SrGeP2 [C2/c]
functional: DFT-HSE06
calculated energy band gap: 1.60 eV

RbNaReBr6 [P-31c]
functional: DFT-HSE06
calculated energy band gap: 2.93 eV

KInAs2O7 [P-1]
functional: DFT-HSE06
calculated energy band gap: 4.79 eV

Cu3PdBr8 [C2/m]
functional: DFT-HSE06
calculated energy band gap: 1.86 eV

Ba4BiSbO [I4mm]
functional: r2SCAN+rVV10
calculated energy band gap: 0.89 eV

Sr3OSe2 [C2/c]
functional: r2SCAN+rVV10
calculated energy band gap: 3.17 eV

Li3NiIn2O6 [C2/m]
functional: r2SCAN+U
calculated energy band gap: 0.56 eV

MnPSe4 [C2/m]
functional: DFT-HSE06
calculated energy band gap: 0.00 eV

Cs2ReCl6 (cesium hexachlororhenate) [Fm-3m]
functional: DFT-HSE06
calculated energy band gap: 2.96 eV

RbKZnF4 [I4mm]
functional: DFT-HSE06
calculated energy band gap: 6.79 eV

Mg5ZnN4 [Pmmn]
functional: DFT-HSE06
calculated energy band gap: 2.05 eV

Rb2(AsF6)F2 [C2/m]
functional: DFT-r2SCAN
calculated energy band gap: 2.42 eV

Rb2AgLuF6 [Fm-3m]
functional: DFT-HSE06
calculated energy band gap: 4.73 eV

Cs2CuF8 [C2/m]
functional: DFT-HSE06
calculated energy band gap: 2.09 eV

La2BiAs3 [Imm2]
functional: DFT-HSE06
calculated energy band gap: 0.30 eV

HgIn4I2Br2 [C2/m]
functional: r2SCAN+rVV10
calculated energy band gap: 0.11 eV